{"compound": "orthorhombic Rh3Au2In8", "space_group": "Cmmm", "method": "DFT-r2SCAN", "real relative permittivity (n² − k²) at 633 nm": -4.8, "imaginary dielectric function ε2(633 nm)": 14}